Simulation summary

monoclinic Nb3Cs2O5Cl7 (C2/c), (100) surface, outermost layer Cs, subsurface 3 Cl, from the bulk band edges
functional: r²SCAN+rVV10
electron affinity: 3.92 eV

monoclinic SnCdCu2Te3S (Cm), antimony substituting for tin (Sb(Sn)), defect formation energy minimized over growth conditions
functional: r²SCAN+rVV10 with HSE06 band edges
formation energy (charge +1, Fermi level at VBM): 0.40 eV
formation energy (charge 0, Fermi level at VBM): 0.79 eV
formation energy (charge -1, Fermi level at VBM): 1.56 eV